Calculated properties

Ga2Rh2Sr (Fddd) / r2SCAN meta-GGA / principal EFG component V_zz at the Ga site: 12.7 ×10²¹ V/m² / asymmetry parameter η of the Ga EFG tensor: 0.75 / unsigned quadrupole coupling constant (QCC) of Ga: 52.5 MHz / highest nuclear quadrupole resonance frequency of gallium: 28.6 MHz
Au4CaGaZn2 (R-3m) / r2SCAN meta-GGA / interband ε_2 at 0.5 eV: 59 / interband ε_2 at 0.75 eV: 64 / interband ε_2 at 1 eV: 47 / interband ε_2 at 1.25 eV: 29 / interband ε_2 at 1.5 eV: 20 / interband ε_2 at 2 eV: 17
Ba2BiCu3O6 (P4/mmm) / r2SCAN+U / Cu–O nearest-neighbor distance: 1.81 Å / Bi–O nearest-neighbor distance: 2.49 Å / Ba–O nearest-neighbor distance: 2.80 Å
Ag2Cl6HgMg (R3) / r2SCAN meta-GGA / cell volume per atom: 23.2 A^3/atom